Calculated properties

| Formula | Symmetry | Functional | Formation enthalpy [eV atom⁻¹] |
|---|---|---|---|
| TiMo6S8 (titanium molybdenum sulfide) | R-3 | PBEsol | -0.8 |